| compound | case | method | remark | HOMO level, with the atom-side vacuum level as zero [eV] | absolute LUMO level on the vacuum scale, atom side [eV] |
|---|---|---|---|---|---|
| Sc single atom on pristine GaSe monolayer, free-standing | adatom at its adsorption site, supercell with 64 sheet atoms | r2SCAN+rVV10 | - | -4.98 | -4.13 |
| single Sb atom on unsupported 1H-phase MoTe₂ monolayer with one Mo atom removed | adatom at its adsorption site, supercell with 62 sheet atoms | r2SCAN+rVV10 | - | -4.68 | -4.27 |
| one Sr atom on free-standing single-layer 1H-MoS₂ with a lone substitutional Nb on one Mo position | adatom at its adsorption site, supercell with 81 sheet atoms | r2SCAN+rVV10 | the spin state depends on the k-mesh | -3.05 | -2.91 |